Calculated properties

When an ordered monolayer of the alcohol C18H38O (R-OH → RO* + ½ H2, R = octadecyl) on bare Ru(0001) (4.54 molecules per nm², 2 per cell) is calculated with rev-vdW-DF2, the number of gauche dihedrals in the tail chains is 0 per cell, the average number of bonds formed with the substrate is 2.5 per molecule and the mean molecule–substrate oxygen–ruthenium bond distance is 2.17 Å.
We ran DFT-r2SCAN on fcc rhodium(111) electrodes sandwiching roughly 10 Å of melt-quenched Ta₃SiN₂ (most stable of 3 small sampled cells, bottom-to-top order, close-packed rows aligned, the two electrodes aligned) (remark: this method missed its lab check; a learned potential made the glass) and found that its rigid-separation work at the weakest cleavage plane is 3.61 J/m2, its rigid work of separation between the lower Rh and the Ta₃SiN₂ is 4.95 J/m2 and its unrelaxed separation work between the Ta₃SiN₂ and the overlying Rh is 5.64 J/m2.
When an O atom (bonded to 2 In and 2 Zn; 2.60 Å from the defect) at interstitial H (charge -1; as a hydroxyl; nearest metals Ga at 2.3 Å, In at 2.8 Å, In at 2.9 Å, In at 3.2 Å and In at 3.3 Å) in glassy InGaZnO₄ is calculated with HSE06 on r2SCAN geometries (remark: such values missed their lab check; a learned potential made the glass; it may ionize in a larger cell; metals trap two of the electrons, and in HSE06 such forms are almost never as stable as charge +1), the C_Q(¹⁷O) is -1.44 MHz.
When an isolated slab with 6 metal-atom layers built from bulk antipolar Pbca ZrO₂ in the (100) orientation (indices for (a, b, c) = (10.1, 5.3, 5.1) Å, 4 H₂O(ads) per 27 Å² on each side) is calculated with r2SCAN+rVV10 (remark: not checked against measurements; some molecules are loosely bound and turn easily; sensitive to the arrangement of H), the abs. face-to-face vacuum-level offset is 0.01 eV and the ionisation energy minus that of the adsorbate-free film (taken from the bulk valence band edge, mean of both sides) is 0.17 eV.
We ran LAK + Boltzmann transport with a constant mean free path on V₂CAs MAX phase (r2SCAN-relaxed structure) (remark: the same calculation in r2SCAN missed its lab check) and found that its nH(295 K) from the magnitude of the mean Hall coefficient is 3.91 ×10²² cm⁻³ and its Hall mobility μH at 295 K per nanometer of mean free path is 1.36 cm2/V·s.
We ran HSE06 (partly with r2SCAN force constants) + T-matrix and Boltzmann transport on a Ca atom occupying a Zn lattice site (Ca_Zn) in wurtzite ZnO (defect charge q = 0, n_def = 1 × 10^20 cm^-3, orientation-averaged) (remark: the same calculation in r2SCAN missed its lab check) and found that its lattice thermal conductivity reduction at room temperature is 18 % and its 300 K thermal resistivity rise due to defects is 4.2 m K/kW.
When a freestanding Hf₀.₅Zr₀.₅O₂ membrane with (011) faces and 8 cation layers, derived from the monoclinic P21/c polymorph (alternating Hf/Zr planes, under -1.5% in-plane biaxial strain, no adsorbates) is calculated with r2SCAN+rVV10 (remark: not checked against measurements), the cation layer 1–2 spacing (numbering from the higher-E_vac side) is 1.422 Å, the cation layer 2–3 spacing (numbering from the higher-E_vac side) is 2.180 Å, the cation layer 3–4 spacing (numbering from the higher-E_vac side) is 1.581 Å, the cation layer 4–5 spacing (numbering from the higher-E_vac side) is 2.147 Å, the cation layer 5–6 spacing (numbering from the higher-E_vac side) is 1.573 Å and the cation layer 6–7 spacing (numbering from the higher-E_vac side) is 2.177 Å.
When gaseous Ga2(hmds)2(Me)2(NH2)2 (from the crystal with space group P21/c, 2 formula units per primitive cell) is calculated with rev-vdW-DF2, the permanent electric dipole moment (μ) is 0.00 D, the Ga-N bond length (avg.) is 1.985 Å and the Ga-C bond length (avg.) is 1.969 Å.